Within DD-PBE0 on HSE06 geometries, interstitial Ru in GaN (charge +1, spin 1/2, about Cs symmetry, nucleus: Ga with 4 N at 1.84 to 2.14 Å and 1 Ru at 2.28 Å, 2.28 Å from the atom with the most spin, mean of 2 alike) (remark: this charge is never the stable one) is found to have a quadrupole coupling eQVzz/h of ⁶⁹Ga of -68.7 MHz and a net spin on the atom (in its Voronoi cell) of 0.002 electrons.